Simulation summary

| Formula | Space group | System | Theory | Remark | Result |
|---|---|---|---|---|---|
| aqueous conversion of [Bi(C2H3O2)(H2O)6]²⁺ (dodecahedral, singlet, ligand bound by 2 carboxyl O) to [Bi(C2H3O2)(H2O)5]²⁺ (capped trigonal prismatic, singlet, ligand bound by 2 carboxyl O) | - | balanced by liquid water; ligand, in any protonation state: acetate | r²SCAN-D4/SMD//B3LYP-D4 with no outer waters | not checked against measurements | standard-state Gibbs free energy change (25 °C) 3.6 kJ mol⁻¹ |
| GaN(0001) with three NH2 and one NH3 per four surface Ga atoms (one adsorbate on each) | - | band of the rock of NH2 bonded to Ga (mixed with the wag of NH2 bonded to Ga; the 2nd highest in wavenumber of 3 such; 4 modes per cell), 1.0 nm² per periodic cell | rev-vdW-DF2 | not checked against measurements; the slab has an unscreened polarization field | absolute IR intensity A per cell (E-field perpendicular to the surface) 10 km/mol |
| (Mg, Ti)-codoped w-Al0.67Sc0.33N with Mg on 8.33% and Ti on 8.33% of cation sites | - | zero stress, single Al24Sc16Ti4Mg4N48 SQS, monodomain state | DFT-HSE06 | not checked against measurements | elastic constant C11 292 GPa; elastic constant C12 151 GPa; elastic constant C13 134 GPa; elastic constant C33 148 GPa; elastic constant C44 106 GPa |
| α-cristobalite SiO2(101) with a single-silanol density of 4.9 × 10^14 cm⁻² | - | etch step (*NH)3SiF + CH3F(g) → (*NH)2SiF2 + *NH(CH3) (CH3F breaking the Si-N back bond; NH in place of three of the site's O neighbours), 1.63 nm² slab cell | transition-state theory on rev-vdW-DF2//r²SCAN+rVV10 | r2SCAN+rVV10 missed its lab check on barriers | log10 of the rate of passing over the activation barrier in s⁻¹ per available site, gas reactant at 1 Torr, 25 °C -35.5; log10 of the rate of passing over the activation barrier in s⁻¹ per available site, gas reactant at 1 Torr, 250 °C -19.7; log10 of the rate of passing over the activation barrier in s⁻¹ per available site, gas reactant at 1 Torr, 600 °C -11.0; log10 of the surface reaction rate constant in s⁻¹ at 25 °C, from the adsorbed state -30.4; log10 of the surface reaction rate constant in s⁻¹ at 250 °C, from the adsorbed state -12.6; log10 of the surface reaction rate constant in s⁻¹ at 600 °C, from the adsorbed state -3.2 |
| AlMe3 adsorbed on bare NiSi(010), in the setting Pnma, whose b is the shortest axis | - | associative (non-dissociative) adsorption at 0.89 nm⁻² | r²SCAN+rVV10 | the thin slab distorts; the surface is metastable, as it has a lower form; at best metastable, as a reacted form is lower in r2SCAN+rVV10 | surface deformation energy 0.52 eV; distortion energy of the adsorbate, E_dist,ads 1.52 eV; interaction energy (E_int) of the distorted fragments, adsorbate and surface -3.33 eV; dispersion component of the adsorption energy from the nonlocal correlation functional -0.46 eV |
| amorphous In-Ga-Zn oxide (In:Ga:Zn = 2:2:1) | - | O atom (bonded to 2 Ga and 1 Zn; 3.63 Å from the defect) at interstitial H (charge -1; as H on metal; nearest metals Ga at 1.6 Å, Ga at 2.4 Å, Zn at 2.5 Å, Zn at 3.0 Å and In at 3.5 Å) | HSE06 on r²SCAN geometries | such values missed their lab check; a learned potential made the glass; usually not the lowest form at this charge; includes a lasting rearrangement of the glass | nuclear quadrupole coupling constant C_Q of ¹⁷O 5.22 MHz |
| Si0.5Ge0.5(100)-(2×1) surface, each dimer atom capped by one H | - | etch step (*Ge)(*GeH)(*Si)SiH + HF(g) → (*Ge)(*Si)SiHF + *GeH2 (HF breaking the Si-Ge dimer bond), four-coordinate silicon site, initial bond distances 1.49 Å to hydrogen, 2.36 Å to silicon, 2.40 and 2.45 Å to germanium, 1.22 nm² cell | r²SCAN+rVV10 | this method missed its lab check on barriers; one random arrangement of the alloy | activation energy from the adsorbed state 1.46 eV; energy of the transition state relative to the isolated reactants 1.23 eV; reverse activation energy 2.41 eV; effective activation energy E_a,eff (largest uphill climb from any state to a later one) 1.46 eV |
| gas-phase dissociative electron attachment e⁻ + SnF4(SMe2) → SnF3(SMe2) + F⁻ | - | - | B2GP-PLYP-D3(BJ)//ωB97X-D3(BJ) | not checked against measurements | 0 K thermochemical threshold energy 1.29 eV |
| a-InGaZnO (In:Ga:Zn = 10:1:1) | - | Zn atom (bonded to 5 O; 2.29 Å from the defect) at interstitial H (charge -1; as a hydroxyl; nearest metals Zn at 2.3 Å, Ga at 2.4 Å, In at 2.6 Å, In at 2.6 Å and In at 2.9 Å) | DFT-r2SCAN | not checked against measurements; a learned potential made the glass; it may ionize in a larger cell; metals trap two of the electrons, and in HSE06 such forms are almost never as stable as charge +1; includes a lasting rearrangement of the glass; without the cell's charged background, about 0.2 eV higher per unit of positive charge; with the core hole its sign may differ | initial-state chemical shift of the Zn 1s binding energy from its mean in the defect-free film 0.01 eV; initial-state Zn 1s core-level binding energy shift relative to the same atom in the defect-free structure 0.37 eV |
| Zr | P63/mmc | Co migration by the vacancy mechanism, on Zr's site, paired with a vacancy of Zr | DFT-r2SCAN | not checked against measurements; a lower path may be missing | migration barrier in all three dimensions 0.85 eV; highest transition-state energy among the impurity hops, referenced to the ground-state impurity–vacancy complex 0.85 eV |
| substitutional Si_(1−x)N_x (Fd-3m, x = 3.12%, [N] = 1.5×10²¹ cm⁻³) | - | neutral dopants in a periodic supercell, lattice constants fixed at the undoped r2SCAN values, 3m site symmetry, without SOC | HSE06 on r²SCAN geometries | not checked against measurements | calculated bandgap of the undoped material 1.142 eV |
| the gas-phase reaction [ZnMe(NMe2)]2 → 2 ZnMe(NMe2) | - | - | ωB97M(2)//PBE0-D3(BJ) | not checked against measurements | enthalpy of dissociation at 298 K 129.2 kJ mol⁻¹ |
| AlH3(N(CH3)3) surface species on Al/Rh-terminated RhAl(110) | - | - | r²SCAN+rVV10//rev-vdW-DF2 | the same calculation in rev-vdW-DF2 missed its lab check | E_ad (negative = bound) -3.62 eV; formation energy referenced to solid Al and gas-phase CH4, NH3 and H2 -0.70 eV |
| the reaction CHNH* → HCN* + H* on Si-terminated tetragonal WSi2(112) | - | - | harmonic transition-state theory on rev-vdW-DF2 | this method missed its lab check on barriers | base-10 logarithm of the forward reaction rate constant in s⁻¹ at 200 °C 3.7; base-10 logarithm of the forward reaction rate constant in s⁻¹ at 300 °C 5.3; base-10 logarithm of the forward reaction rate constant in s⁻¹ at 400 °C 6.5 |
| the Σ73 (1 1 12)[1-10] symmetric tilt grain boundary in bcc W | - | - | RPBE | the same calculation in r2SCAN missed its lab check; may depend on the cell's size | interfacial energy of the grain boundary 1.915 J/m2 |
| SiO2 (amorphous, Si:OH = 6:1, model formula Si36O75H6) | - | reaction Si-O + H2O → Si-OH + H-O of one molecule with one Si-O bond, one scissile bond of 1.64 Å selected for a low-lying transition state, with 4 O around the target Si and 2 Si around the leaving O, whose other bond is at 120° to it | PBE0-D3(BJ) on r²SCAN+rVV10 geometries | not checked against measurements; the glass is a bond-switching model | encounter complex energy relative to the infinitely separated molecule and glass -0.48 eV |
| HF-mediated Si–Ge bond hydrolysis in Si(GeH3)(OH)2–GeH3 (SiGe cluster model) in water | - | 3 more waters included explicitly, 1 mol dm⁻³ etchant, proceeds directly with no adduct | PBE0-D3(BJ)/SMD//B3LYP-D4 | this method missed its lab check; in ωB97M-V/SMD it lies below a neighboring minimum, so is no barrier from that side | relative Gibbs energy of TS2 (2 H transfers, 25 °C, separated reactants = 0) 64.5 kJ mol⁻¹ |
| 4H-silicon carbide | - | substitutional Cu on the Si site (Cu(Si)), 4H polytype, charge -2, spin 1/2, on the hexagonal site of Si, about Cs symmetry, nucleus: Cu with 4 C at 2.01 to 2.05 Å, part of the defect and with the most spin | DFT-HSE06 | - | spin-up minus spin-down electron count in the atom's Voronoi cell 0.467 electrons; local p-channel spin population (PAW-sphere projection) 0.027 electrons; d-orbital spin population in the atom's PAW sphere 0.400 electrons |
| Al at a Σ = 13 (431)[-111] symmetric tilt GB in face-centred cubic Cu | - | Γ = 1/0.98 atoms/nm² | DFT-r2SCAN | only its sign was checked against measurements | change in Griffith work of interfacial separation per solute atom (Rice-Wang, negative if embrittling), solute at the energetically preferred site on either fracture surface 0.02 eV; change in ideal work of separation per area, solute in its most stable free-surface site on either side 0.00 J/m2 |
| gas-phase dissociation ZrF(NMe2)2⁻ → ZrF(NMe2)⁻ + NMe2 | - | - | ωB97M-V//ωB97X-D3(BJ) | not checked against measurements | E_diss at 0 K 3.58 eV |
| I/TaSi2(10-12) adlayer system with atomic I on the Si termination | - | slab cell with a surface area of 1.53 nm² | r²SCAN+rVV10//rev-vdW-DF2 | not checked against measurements; the surface itself rearranges | adsorbate formation energy averaged over the layer, 7.9 nm⁻², with the chemical potential set by I2(g) -1.34 eV |
| PH3 adsorbed on β-Si3N4(0001) with 6.0 NH2 and 6.0 NH per nm² | - | coverage 0.67 per nm², intact | CCSD(T)-corrected RPA+rSE//r²SCAN+rVV10 | not checked against measurements | energy of adsorption, negative when adsorption is favorable -0.21 eV |
| amorphous InGaZnO4 | - | O atom (bonded to 1 In, 1 Ga and 1 Zn; 3.48 Å from the defect) at interstitial H (charge +1; as a hydroxyl; nearest metals Zn at 2.3 Å, In at 2.5 Å, In at 2.6 Å, Ga at 2.8 Å and Zn at 3.0 Å) | HSE06 on r²SCAN geometries | such values missed their lab check; a learned potential made the glass | nuclear quadrupole coupling constant C_Q of ¹⁷O 5.60 MHz |
| hydroxylated monoclinic HfO2(-111), with 2.3 terminal OH and 2.3 bridging OH per nm² | - | band of the antisymmetric C-F stretch of CF bonded to C and two F (mixed with the skeletal bend at C bonded to C and three F; the lower in wavenumber of 2 such; one mode per cell) at the reacting site after the step OH* + CF3COOH → O2CCF3* + H2O, 1.3 nm² cell | DFT-PBEsol | the product may have lower forms | mean internuclear distance r of the bonds taking part in the stretch 1.351 Å |